Calculated properties

At the HSE06+SOC level, conduction electrons in Sr3Zn2P4 [C2/m] shows a Seebeck coefficient at 900 K (doping 1e+18 per cm³) of -3 μV/K, a Seebeck coefficient at 900 K (doping 1e+19 per cm³) of -72 μV/K, a Seebeck coefficient at 900 K (doping 1e+20 per cm³) of -188 μV/K and a Seebeck coefficient at 900 K (doping 1e+21 per cm³) of -49 μV/K.
At the r2SCAN+SOC level, conduction electrons in ferroselite (FeSe2) (remark: The undoped crystal's own electrons and holes change the coefficient by 10 μV/K or more up to 10¹⁸ per cm³ at 600 K and up to 10¹⁹ at 900 K, and the second set's often at heavier doping and lower temperature too. Those values hang on the gap, and on giving electrons and holes the same relaxation time. r2SCAN usually makes a gap too narrow) shows a Seebeck coefficient at 900 K (doping 1e+18 per cm³) of -129 μV/K, a Seebeck coefficient at 900 K (doping 1e+19 per cm³) of -472 μV/K, a Seebeck coefficient at 900 K (doping 1e+20 per cm³) of -445 μV/K and a Seebeck coefficient at 900 K (doping 1e+21 per cm³) of -257 μV/K.
At the HSE06+SOC level, p-type transport in BiAlAsO6 [P-31c] shows a Seebeck coefficient at 900 K (doping 1e+18 per cm³) of 9 μV/K, a Seebeck coefficient at 900 K (doping 1e+19 per cm³) of 10 μV/K, a Seebeck coefficient at 900 K (doping 1e+20 per cm³) of 11 μV/K and a Seebeck coefficient at 900 K (doping 1e+21 per cm³) of 18 μV/K.
At the r2SCAN+SOC level, conduction electrons in Ag2ZnSiTe4 [I-42m] (remark: The undoped crystal's own electrons and holes change the coefficient by 10 μV/K or more up to 10¹⁸ per cm³ at 600 K and up to 10¹⁹ at 900 K, and the second set's often at heavier doping and lower temperature too. Those values hang on the gap, and on giving electrons and holes the same relaxation time. r2SCAN usually makes a gap too narrow. HSE06 gives these bands a gap of 0.75 eV) shows a Seebeck coefficient at 900 K (doping 1e+18 per cm³) of -181 μV/K, a Seebeck coefficient at 900 K (doping 1e+19 per cm³) of -280 μV/K and a Seebeck coefficient at 900 K (doping 1e+20 per cm³) of -173 μV/K.
At the r2SCAN+SOC level, electrons in AgP3O8 [C2/m] shows a Seebeck coefficient at 900 K (doping 1e+18 per cm³) of -563 μV/K, a Seebeck coefficient at 900 K (doping 1e+19 per cm³) of -366 μV/K and a Seebeck coefficient at 900 K (doping 1e+20 per cm³) of -180 μV/K.
At the HSE06+SOC level, conduction electrons in MgCd3S4 [P-43m] shows a Seebeck coefficient at 900 K (doping 1e+18 per cm³) of -437 μV/K, a Seebeck coefficient at 900 K (doping 1e+19 per cm³) of -245 μV/K and a Seebeck coefficient at 900 K (doping 1e+20 per cm³) of -91 μV/K.
At the HSE06+SOC level, holes in PbBAsO5 [P31] shows a Seebeck coefficient at 900 K (doping 1e+18 per cm³) of 782 μV/K, a Seebeck coefficient at 900 K (doping 1e+19 per cm³) of 584 μV/K, a Seebeck coefficient at 900 K (doping 1e+20 per cm³) of 386 μV/K and a Seebeck coefficient at 900 K (doping 1e+21 per cm³) of 190 μV/K.
At the r2SCAN+SOC level, p-type transport in cubic AgNbO3 shows a Seebeck coefficient at 900 K (doping 1e+18 per cm³) of 912 μV/K, a Seebeck coefficient at 900 K (doping 1e+19 per cm³) of 715 μV/K, a Seebeck coefficient at 900 K (doping 1e+20 per cm³) of 517 μV/K and a Seebeck coefficient at 900 K (doping 1e+21 per cm³) of 323 μV/K.
At the HSE06+SOC level, electrons in Na2BeF4 [P21/c] shows a Seebeck coefficient at 900 K (doping 1e+18 per cm³) of -575 μV/K, a Seebeck coefficient at 900 K (doping 1e+19 per cm³) of -378 μV/K and a Seebeck coefficient at 900 K (doping 1e+20 per cm³) of -190 μV/K.
According to HSE06+SOC, p-type transport in KSeO2F [P2_1/m] has a Seebeck coefficient at 900 K (doping 1e+18 per cm³) of 810 μV/K, a Seebeck coefficient at 900 K (doping 1e+19 per cm³) of 612 μV/K, a Seebeck coefficient at 900 K (doping 1e+20 per cm³) of 414 μV/K and a Seebeck coefficient at 900 K (doping 1e+21 per cm³) of 217 μV/K.
According to HSE06+SOC, conduction electrons in C26H32N4O8Zn [P-1] has a Seebeck coefficient at 900 K (doping 1e+18 per cm³) of -750 μV/K, a Seebeck coefficient at 900 K (doping 1e+19 per cm³) of -551 μV/K, a Seebeck coefficient at 900 K (doping 1e+20 per cm³) of -352 μV/K and a Seebeck coefficient at 900 K (doping 1e+21 per cm³) of -146 μV/K.
According to HSE06+SOC, p-type transport in SnSe5 [C2/m] has a Seebeck coefficient at 900 K (doping 1e+18 per cm³) of 75 μV/K, a Seebeck coefficient at 900 K (doping 1e+19 per cm³) of 481 μV/K, a Seebeck coefficient at 900 K (doping 1e+20 per cm³) of 313 μV/K and a Seebeck coefficient at 900 K (doping 1e+21 per cm³) of 140 μV/K.
At the r2SCAN+SOC level, conduction electrons in HfAuIn [F-43m] (remark: The undoped crystal's own electrons and holes change the coefficient by 10 μV/K or more up to 10¹⁹ per cm³ at 600 K and up to 10²⁰ at 900 K, and the second set's often at heavier doping and lower temperature too. Those values hang on the gap, and on giving electrons and holes the same relaxation time. HSE06 gives these bands a gap of 0.51 eV) shows a Seebeck coefficient at 900 K (doping 1e+18 per cm³) of -164 μV/K, a Seebeck coefficient at 900 K (doping 1e+19 per cm³) of -224 μV/K, a Seebeck coefficient at 900 K (doping 1e+20 per cm³) of -252 μV/K and a Seebeck coefficient at 900 K (doping 1e+21 per cm³) of -102 μV/K.
At the r2SCAN+SOC level, conduction electrons in kuksite (Pb3Zn3(TeO6)(PO4)2) shows a Seebeck coefficient at 900 K (doping 1e+18 per cm³) of -564 μV/K, a Seebeck coefficient at 900 K (doping 1e+19 per cm³) of -367 μV/K, a Seebeck coefficient at 900 K (doping 1e+20 per cm³) of -181 μV/K and a Seebeck coefficient at 900 K (doping 1e+21 per cm³) of -44 μV/K.
At the HSE06+SOC level, p-type transport in tetragonal TlS [I4/mcm] shows a Seebeck coefficient at 900 K (doping 1e+18 per cm³) of 529 μV/K, a Seebeck coefficient at 900 K (doping 1e+19 per cm³) of 356 μV/K and a Seebeck coefficient at 900 K (doping 1e+20 per cm³) of 171 μV/K.
At the r2SCAN+SOC level, holes in Pt2GeO6 [C2/m] shows a Seebeck coefficient at 900 K (doping 1e+18 per cm³) of 809 μV/K, a Seebeck coefficient at 900 K (doping 1e+19 per cm³) of 611 μV/K, a Seebeck coefficient at 900 K (doping 1e+20 per cm³) of 412 μV/K and a Seebeck coefficient at 900 K (doping 1e+21 per cm³) of 215 μV/K.